DFT results

Q: What does PBEsol give for PtZr3S6Se2 [R-3m] (remark: without LO-TO splitting)?
A: The top zone-centre optical mode is 311 1/cm.